{"formula": "Ir(111), with a quarter layer of O in fcc hollows (2×2)", "case": "surface O atom (bonded to Ir, and to C of the adsorbate; 0.7 Å above the adsorbate-free surface's top heavy atom) beside reacted Mo(CO)6 (split into C5MoO5 (on Ir and O) and CO (on Ir)), coverage 0.98 per nm²", "xc": "r²SCAN ΔSCF on r²SCAN+rVV10 geometries", "remark": "its lab check passed, but had no case like this; other products may be lower", "O 1s BE (vs. EF, one-point calibration to experiment) [eV]": 530.73}
{"formula": "clean α-Al2O3(0001) surface", "case": "surface O atom (bonded to 5 Al; 4.4 Å below the adsorbate-free surface's top heavy atom; one of 3 alike) beside reacted SiH2I2 (split into SiH (on O), H (on Al) and 2 × I (on Al)), coverage 0.73 per nm²", "xc": "r²SCAN ΔSCF on r²SCAN+rVV10 geometries", "remark": "its lab check passed, but had no case like this; other products may be lower", "binding energy Eb of the oxygen 1s level with respect to the vacuum level of the surface without adsorbates (calibrated to one measured line) [eV]": 536.09, "O 1s BE shift from the substrate signal [eV]": 0.76, "O 1s core-level shift excluding final-state screening, relative to the same line of the substrate [eV]": 0.94, "final-state component of the O 1s CLS (referenced to the substrate line) [eV]": -0.18}